Simulation summary

We ran DFT (r2SCAN) on Sr2FeReO6 (I4/m) and found that its site moments (Fe) is 3.73 μB and its site moments (Re) is -0.68 μB.

When V$_{3}$IBr$_{7}$ (Cm) is calculated with r²SCAN+U+rVV10, the site moments (I) is -0.03 μB.

We ran r²SCAN+U on Ca3Ni2O7 (Cmc21) and found that its site moments (Ni) is 0.61 μB.

We ran r²SCAN+U on Bi$_{2}$FeO$_{6}$ (P4$_{2}$/mnm) and found that its site moments (Fe) is 3.97 μB.

We ran DFT (r2SCAN) on CeAgAu (P-6m2) and found that its site moments (Ce) is 1.14 μB.

We ran DFT (r2SCAN) on FeSnRuO6 (P42nm) and found that its site moments (Fe) is 3.80 μB and its site moments (Ru) is -1.47 μB.

When CrSnO$_{4}$ (Cmmm) is calculated with DFT (r2SCAN), the site moments (Cr) is 1.85 μB.

When Ag3PuBr8 (R-3m) is calculated with r²SCAN+rVV10, the site moments (Pu) is 4.11 μB.

When Fe$_{2}$PdBr$_{6}$Cl$_{2}$ (P-3) is calculated with r²SCAN+U+rVV10, the site moments (Fe) is 3.74 μB, the site moments (Pd) is -0.96 μB, the site moments (Br) is 0.04 μB and the site moments (Cl) is 0.18 μB.

We ran DFT (r2SCAN) on alpha-Sr$_{2}$VO$_{4}$ and found that its site moments (V) is 0.79 μB.

We ran r²SCAN+U on CuMn2O4 (I41/amd) and found that its site moments (Cu) is -0.45 μB, its site moments (Mn) is 3.33 μB and its site moments (O) is -0.06 μB.

When U$_{2}$O$_{2}$Cl$_{5}$ (Cmmm) is calculated with DFT (r2SCAN), the site moments (U) is 1.23 μB and the site moments (O) is -0.07 μB.

We ran DFT (r2SCAN) on GdNi4Au (F-43m) and found that its site moments (Gd) is 7.10 μB and its site moments (Ni) is -0.48 μB.

We ran r²SCAN+rVV10 on BaCa$_{3}$Pd (I4mm) and found that its site moments (Ba) is 0.03 μB.

We ran DFT (r2SCAN) on Cs5Sr (Cmmm) and found that its site moments (Sr) is 0.05 μB.